{"formula": "titanium disilicide (TiSi₂)", "sg": "No. 70", "case": "Si-rich by 0.2 at.%, a < b < c", "xc": "RPBE + transition-state theory with r²SCAN vibrations", "remark": "the same calculation in r2SCAN missed its lab check on diffusion in compounds; leaves out a mechanism that could be faster; a lower path may exist", "Arrhenius activation energy at 300 °C of the net-transport (not tracer) diffusivity of whole formula units (along c) [eV]": 4.00, "log10 of the net-transport (not tracer) diffusivity of whole formula units in cm²/s at 100 °C (along c)": -55.6, "log10 of the net-transport (not tracer) diffusivity of whole formula units in cm²/s at 300 °C (along c)": -36.7, "log10 of the net-transport (not tracer) diffusivity of whole formula units in cm²/s at 400 °C (along c)": -31.5}